Simulation summary

Calculations on cuprite (cuprous oxide) (shear strain of +4.5% between the [110] and [001] directions) with PET-OMat-S+D3(BJ) (machine-learned potential) yield a strain energy Es of -0.822 meV/atom and a tangential stress of -0.695 GPa.
With PBEsol, we obtain for AgCuIn2Te4 (space group I-42m) (+2% (001) biaxial strain) a strain energy Es of 3.607 meV/atom and a direction-averaged in-plane stress σip (positive for tension) of 0.914 GPa.
Calculations on ordered Zn0.5Cd0.5P2 (space group Pc) (shear strain of +3% between the [010] and [001] directions) with r2SCAN yield a strain energy Es of 2.300 meV/atom and a tangential stress of 1.145 GPa.
With vdW-DF2, we obtain for AgCuHgS4Sn (space group I-4) (+1.5% (100) biaxial strain) a strain energy Es of 1.379 meV/atom and a direction-averaged in-plane stress σip (positive for tension) of 0.604 GPa.
Calculations on SrCaBi4O8 (space group Cm) (-1.2% biaxial strain in the (100) plane) with r2SCAN+D4 yield a strain energy Es of 1.448 meV/atom and a direction-averaged in-plane stress σip (positive for tension) of -1.107 GPa.
With HSE06, we obtain for Co3GaMg2 (space group R-3m) (-2% (0001) biaxial strain) (remark: doubtful) a strain energy Es of 9.250 meV/atom and a direction-averaged in-plane stress σip (positive for tension) of -5.207 GPa.
With PET-OMat-S (machine-learned potential), we obtain for KAuC2 (space group P42/mmc) (+1.2% biaxial strain in the (001) plane) a strain energy Es of 4.468 meV/atom and a direction-averaged in-plane stress σip (positive for tension) of 2.221 GPa.
Calculations on RbScTe2 (space group R-3m) (+0.5% uniaxial deformation along [1-100]) with PBEsol yield a strain energy Es of 0.112 meV/atom and a tension-positive uniaxial stress of 0.219 GPa.
Calculations on ordered Ga0.75Al0.25N (space group P-43m) (+0.8% (001) biaxial strain) with PBEsol yield a strain energy Es of 1.089 meV/atom and a direction-averaged in-plane stress σip (positive for tension) of 2.026 GPa.
With PET-OMat-S (machine-learned potential), we obtain for CdS7Zn6 (space group R3m) (shear strain of +1.8% between the [11-20] and [0001] directions) a strain energy Es of 0.582 meV/atom and a tangential stress of 0.482 GPa.
Calculations on SiN2 (space group Pa-3) (-1% uniaxial strain along [111]) with r2SCAN yield a strain energy Es of 2.035 meV/atom and a tension-positive uniaxial stress of -8.975 GPa.
With PBEsol, we obtain for C4Si3Ti (space group Amm2) (+0.75% uniaxial deformation along [010]) a strain energy Es of 0.520 meV/atom and a tension-positive uniaxial stress of 2.147 GPa.
Calculations on GaIn3S2Se2 (space group R3m) (+1% (0001) biaxial strain) with rev-vdW-DF2 yield a strain energy Es of 1.333 meV/atom and a direction-averaged in-plane stress σip (positive for tension) of 0.837 GPa.
With GFN1-xTB (tight binding), we obtain for SnSi2 (space group I41/amd) (+0.8% biaxial strain in the (110) plane) a strain energy Es of 0.968 meV/atom and a direction-averaged in-plane stress σip (positive for tension) of 0.773 GPa.
With PET-OMat-S (machine-learned potential), we obtain for zinc blende gallium antimonide (space group F-43m) (-2% (001) biaxial strain) a strain energy Es of 6.220 meV/atom and a direction-averaged in-plane stress σip (positive for tension) of -1.642 GPa.
With PET-MAD-S 1.6 (machine-learned potential), we obtain for monoclinic WO3 (space group P21/c) (+3% uniaxial strain along [010]) a strain energy Es of 3.178 meV/atom and a tension-positive uniaxial stress of 1.984 GPa.
Calculations on wurtzite beryllium telluride (space group P63mc) (+0.75% (11-20) biaxial strain) with WC yield a strain energy Es of 0.877 meV/atom and a direction-averaged in-plane stress σip (positive for tension) of 1.003 GPa.
Calculations on AlAsInP (space group P3m1) (shear strain of +3% between the [1-100] and [0001] directions) with PET-MAD-S 1.6 (machine-learned potential) yield a strain energy Es of 1.771 meV/atom and a tangential stress of 0.816 GPa.
With LDA, we obtain for AgCl3Mg (space group P-31m) (-1.2% (11-20) biaxial strain) a strain energy Es of 1.056 meV/atom and a direction-averaged in-plane stress σip (positive for tension) of -0.683 GPa.
Calculations on B-Ta2O5 (space group C2/c) (-1% biaxial strain in the (001) plane) with r2SCAN yield a strain energy Es of 2.228 meV/atom and a direction-averaged in-plane stress σip (positive for tension) of -3.012 GPa.
With Stillinger-Weber (force field), we obtain for 4H-zinc sulfide (+2% uniaxial deformation along [11-20]) a strain energy Es of 1.430 meV/atom and a tension-positive uniaxial stress of 1.241 GPa.
With PET-OMAD-S (machine-learned potential), we obtain for ordered Sn0.875Si0.125 (space group R3m) ((11-20) biaxial strain, ε∥ = +1.5%, ε⊥ = 0) a strain energy Es of 4.428 meV/atom and a direction-averaged in-plane stress σip (positive for tension) of 1.409 GPa.
Calculations on AgGa2LiS4 (space group I-42m) ((001) biaxial strain, ε∥ = +2.4%, ε⊥ = 0) with LDA yield a strain energy Es of 9.866 meV/atom and a direction-averaged in-plane stress σip (positive for tension) of 3.170 GPa.
With r2SCAN+rVV10, we obtain for FeNbTi2V2 (space group C2/m) ((100) biaxial strain, ε∥ = -4.5%, ε⊥ = 0) a strain energy Es of 83.86 meV/atom and a direction-averaged in-plane stress σip (positive for tension) of -22.09 GPa.
With PBEsol, we obtain for Cu2O2Sr (space group I41/amd) (+2% uniaxial deformation along [001]) a strain energy Es of 2.411 meV/atom and a tension-positive uniaxial stress of 2.681 GPa.
Calculations on bcc molybdenum (+1.6% (111) biaxial strain) with PBEsol (remark: doubtful) yield a strain energy Es of 11.09 meV/atom.
With PBEsol, we obtain for GaAl4PSb4 (space group R3m) (+2% biaxial strain in the (0001) plane) a strain energy Es of 7.999 meV/atom and a direction-averaged in-plane stress σip (positive for tension) of 2.288 GPa.
Calculations on Br5Cs2IZr (space group I4mm) (-1.6% (100) biaxial strain) with SevenNet-l3i5 (machine-learned potential) yield a strain energy Es of 1.060 meV/atom and a direction-averaged in-plane stress σip (positive for tension) of -0.262 GPa.
Calculations on rhombohedral barium bismuthate (+2.25% (11-20) biaxial strain) with PET-MAD-S 1.6 (machine-learned potential) (remark: doubtful: the cells may differ in a second way, such as a distortion that only some of them made, so their differences needn't come from the stated change) yield a strain energy Es of 6.054 meV/atom.
With r2SCAN, we obtain for rock salt tin selenide (space group Fm-3m) (under uniaxial strain of -4.5% in the [111] direction, other dimensions fixed) a strain energy Es of 14.14 meV/atom and a tension-positive uniaxial stress of -3.765 GPa.
Calculations on ordered MgSe0.5Te0.5 (space group P4/mmm) (shear strain of +1.12% between the [100] and [001] directions) with r2SCAN yield a strain energy Es of 0.359 meV/atom and a tangential stress of 0.438 GPa.
Calculations on tungsten triselenide (WSe3) (space group Im-3) (-1% (001) biaxial strain) with GFN1-xTB (tight binding) yield a strain energy Es of 3.069 meV/atom and a direction-averaged in-plane stress σip (positive for tension) of -2.419 GPa.